DFT results

Task: estimate the r2SCAN, against HSE06's band edges result for interstitial Zn in Sr2Ga2O5 (space group Pbca).
Answer: donor CTL below the CB minimum 1.28 eV and deepest defect energy level (above the VBM or below the CBM, whichever is closer) 1.28 eV

Task: estimate the r2SCAN+rVV10, against HSE06's band edges result for As on S's site in PdGeS3 (space group C2/m).
Answer: donor CTL below the CB minimum 1.56 eV, acceptor energy level E_A measured from the top of the valence band 1.65 eV and deepest defect energy level (above the VBM or below the CBM, whichever is closer) 0.67 eV

Task: estimate the r2SCAN, against HSE06's band edges result for an As interstitial in scandium digermanate (space group Fd-3m, cubic).
Answer: donor CTL below the CB minimum 1.73 eV, acceptor energy level E_A measured from the top of the valence band 3.87 eV and deepest defect energy level (above the VBM or below the CBM, whichever is closer) 2.66 eV

Q: What does r2SCAN+rVV10, against HSE06's band edges give for Si incorporated on the Te sublattice in MgZnTe2 (space group P-4m2, tetragonal)?
A: The donor CTL below the CB minimum is 2.12 eV, the acceptor energy level E_A measured from the top of the valence band is 1.00 eV and the deepest defect energy level (above the VBM or below the CBM, whichever is closer) is 1.00 eV.